DFT results

r2SCAN+rVV10 run on pristine W(110), reaction SiH2(NEt2)2 → SiH(NEt2)2* + H* (SiH2(NEt2)2 = bis(diethylamino)silane) at a full inhibitor layer of aniline (bound by aniline → C6H6N* + ½ H2; 2.7 per nm²), 1.48 nm² cell (remark: not checked against measurements; the top may be a constrained point on the way into the layer) finished: transition-state energy (relative to the separated reactants) = -0.34 eV, shift of the transition-state energy by the inhibitor (inhibited less uninhibited surface, each at its best site) = 3.62 eV
optB88-vdW//r2SCAN+rVV10 run on amorphous HfO₂ with 6.7 OH/nm², reaction O-H* + Si(nPr)Cl3 → O-Si(nPr)Cl2* + HCl (Si(nPr)Cl3 = trichloro(propyl)silane), 1.19 nm² cell (remark: r2SCAN+rVV10 missed its lab check on barriers; a higher saddle may lie on the way; one patch of a glass that a learned potential made; other bonds change too; the saddle may be that of another motion) finished: transition-state energy (relative to the separated reactants) = -0.59 eV, largest barrier from a minimum on the path itself = 0.79 eV
rev-vdW-DF2//r2SCAN+rVV10 run on pristine Ru(101̄0), reaction Ru(EtCp)2 → Ru(EtCp)* + EtCp* (Ru(EtCp)2 = bis(ethylcyclopentadienyl)ruthenium), 0.92 nm² cell (remark: r2SCAN+rVV10 missed its lab check on barriers; a higher saddle may lie on the way; crowded by its periodic images; its electronic state is in doubt; r2SCAN+rVV10's magnetism here may be an artefact; the saddle may be that of another motion) finished: transition-state energy (relative to the separated reactants) = -2.75 eV
HSE06-D3(BJ)//r2SCAN+rVV10 run on amorphous Al₂O₃ with 7.2 OH/nm², reaction O-H* + MoCl5 → O-MoCl4* + HCl at a full inhibitor layer of benzoic acid (bound by PhCOOH + OH* → C7H5O2* + H2O; 4.5 per nm²), 1.11 nm² cell (remark: not checked against measurements; from a constrained structure, not a true saddle; one patch of a glass that a learned potential made; the slab has a lower form) finished: transition-state energy (relative to the separated reactants) = 4.15 eV, shift of the transition-state energy by the inhibitor (inhibited less uninhibited surface, each at its best site) = 5.60 eV